Simulation summary

W2PtAl5 [P4/mmm] was studied in PET-MAD-S 1.6 (machine-learned potential), where its C44 equals 80.99 GPa, its polycrystalline Poisson's ratio ν (Hill average) equals 0.295, its polycrystalline P-wave velocity equals 5.411 km/s, its transverse wave speed c_T in a polycrystalline solid equals 2.919 km/s and its Debye temperature from elastic constants equals 392.3 K.